Simulation summary

When the gas-phase reaction Hf(NEtMe)4 → Hf(NHMe)(NEtMe)3 + C2H4 is calculated with ωB97M-V//PBE0-D3(BJ) (remark: not checked against measurements), the heat of reaction at 298 K (ΔH, negative if exothermic) is 77.0 kJ mol⁻¹, the Gibbs free energy of reaction at 298 K and 1 bar is 27 kJ mol⁻¹, the Gibbs free energy of reaction at 500 K and 1 bar is -9 kJ mol⁻¹ and the Gibbs free energy of reaction at 700 K and 1 bar is -45 kJ mol⁻¹. When the gas-phase reaction AlH3(N(CH3)3) → AlH3 + N(CH3)3 is calculated with RPBE//PBE0-D3(BJ) (remark: the same calculation in ωB97M-V missed its lab check), the ΔH<sub>rxn</sub> at 298 K is 93.8 kJ mol⁻¹. When the gas-phase reaction Al(C2H5)2(dmap) → Al(dmap) + CH3CH2CH2CH3 (dmap: 1-dimethylamino-2-propoxide) is calculated with ωB97M(2)//PBE0-D3(BJ) (remark: not checked against measurements), the ΔH<sub>rxn</sub> at 298 K is 126.0 kJ mol⁻¹. We ran ωB97M(2)//PBE0-D3(BJ) on the gas-phase reaction Sc(OtBu)3 + H2O → Sc(OH)(OtBu)2 + tBuOH (remark: not checked against measurements) and found that its heat of reaction at 298 K (ΔH, negative if exothermic) is 12.0 kJ mol⁻¹. We ran ωB97M-V//ωB97X-D3(BJ) on the vapor-phase conversion of Rh(CH<sub>2</sub>CHCH<sub>2</sub>)(CO)<sub>2</sub> into RhH(CH<sub>2</sub>CHCH<sub>2</sub>)(NH<sub>2</sub>)(CO)<sub>2</sub> via NH<sub>3</sub> oxidative addition (remark: this method missed its lab check on transition metals' reaction enthalpies; a species has a lower, rearranged form) and found that its heat of reaction ΔH at 298 K is 121.1 kJ mol⁻¹, its ΔG<sub>rxn</sub> (100 °C, 1 bar) is 176.9 kJ mol⁻¹, its ΔG<sub>rxn</sub> (200 °C, 1 bar) is 191.8 kJ mol⁻¹, its ΔG<sub>rxn</sub> (300 °C, 1 bar) is 206.5 kJ mol⁻¹ and its ΔG<sub>rxn</sub> (400 °C, 1 bar) is 220.9 kJ mol⁻¹. When the gas-phase reaction InEt → InH + C2H4 is calculated with PBE0-D3(BJ) (remark: not checked against measurements), the heat of reaction at 298 K (ΔH, negative if exothermic) is 115.3 kJ mol⁻¹ and the ΔS<sub>rxn</sub> at 298 K and 1 bar is 121 J/(mol K). When the vapor-phase conversion of Rh(CH<sub>2</sub>CHCH<sub>2</sub>)<sub>3</sub> to Rh(CH<sub>3</sub>CH(CH<sub>3</sub>)O)(CH<sub>2</sub>CHCH<sub>2</sub>)<sub>2</sub> by protonolysis with CH<sub>3</sub>CH(CH<sub>3</sub>)OH (byproduct CH<sub>3</sub>CHCH<sub>2</sub>) is calculated with ωB97M-V//ωB97X-D3(BJ) (remark: this method missed its lab check on transition metals' reaction enthalpies), the heat of reaction ΔH at 298 K is 59.6 kJ mol⁻¹, the ΔG<sub>rxn</sub> (100 °C, 1 bar) is 56.8 kJ mol⁻¹, the ΔG<sub>rxn</sub> (200 °C, 1 bar) is 56.9 kJ mol⁻¹, the ΔG<sub>rxn</sub> (300 °C, 1 bar) is 57.2 kJ mol⁻¹ and the ΔG<sub>rxn</sub> (400 °C, 1 bar) is 57.6 kJ mol⁻¹. We ran RPBE//PBE0-D3(BJ) on the gas-phase reaction SiBrCl3 → SiBrCl2 + Cl (remark: not checked against measurements) and found that its ΔH<sub>rxn</sub> at 298 K is 399.6 kJ mol⁻¹. When the gas-phase reaction TaCl4(NEtMe) → TaHCl4 + MeN=CHMe is calculated with CCSD(T)//PBE0-D3(BJ) (remark: not checked against measurements), the heat of reaction at 298 K (ΔH, negative if exothermic) is 197.9 kJ mol⁻¹. We ran CCSD(T)//ωB97X-D3(BJ) on gas-phase ligand exchange between NbF<sub>5</sub> and Zn(C<sub>2</sub>H<sub>5</sub>)<sub>2</sub> to form Nb(C<sub>2</sub>H<sub>5</sub>)F<sub>4</sub> and Zn(C<sub>2</sub>H<sub>5</sub>)F (remark: not checked against measurements) and found that its heat of reaction ΔH at 298 K is 35.0 kJ mol⁻¹. When the gas-phase ligand exchange BCl3 + SiH2Cl2 → BHCl2 + SiHCl3 is calculated with CCSD(T)//ωB97X-D3(BJ) (remark: not checked against measurements), the heat of reaction ΔH at 298 K is -21.2 kJ mol⁻¹. We ran r2SCAN-D4//ωB97X-D3(BJ) on the gas-phase reaction Si(CH3)2(N(CH3)2)2 + Si(NH2)4 → Si(CH3)2(NH2)(N(CH3)2) + Si(NH2)3(N(CH3)2) (second reactant: a molecular model of an amino group; surface modeled: silicon nitride) (remark: not checked against measurements) and found that its heat of reaction ΔH at 298 K is 5.8 kJ mol⁻¹.